Computed values

When the gas-phase addition MoO2I2 + HI → MoO(OH)I3 is calculated with ωB97X-D3(BJ), the H-I distance (broken bond, in the product) is 4.83 Å, the H-I Mayer bond order (broken bond, in the product) is 0.00, the Mo-I distance (new bond in the product) is 2.63 Å, the Mo-I Mayer bond order (new bond in the product) is 1.20, the H-O distance (new bond in the product) is 0.97 Å and the H-O Mayer bond order (new bond in the product) is 0.93.